Computed values

a free-standing (101) film of 2 cation layers cut from tetragonal (P42/nmc) Hf0.5Zr0.5O2, indexed on a 3.6 × 3.6 × 5.2 Å cell, Hf and Zr in alternate planes, with 4 × (O replaced by 2 F) on each face per 45 Å² cell | r2SCAN+rVV10 (remark: not checked against measurements; the film left that phase as it relaxed, and what it became depends on the search) | mean bond distance from O to its 3 nearest-neighbor cations at the surface where the vacuum level is lower 2.09 angstrom | average QTAIM atomic charge of O coordinated to 3 cations at the surface with the lower vacuum level -1.30 e